[hybrid DFT (HSE06)] threefold-coordinated C atom with one dangling bond and three Si neighbours, near the interface between SiO2 and the polar (0001) and (000-1) faces of 4H-SiC (model no. 4), 0.8 Å into the 4H-SiC from interface 2, the C face, (000-1), of 4H-SiC against SiO2, total charge 0, reaction: C• + H2 → C-H + H (remark: one path at one site in one model; this method missed its lab check): forward barrier = 0.10 eV